Q: What does LDA give for Sc6Pd3LiAg2 (Immm) (remark: doubtful: it includes the strain energy of another functional's geometry)?
A: The energy of mixing from Sc2PdAg and Sc2PdLi in the Fm-3m structure is -1.345 meV/atom.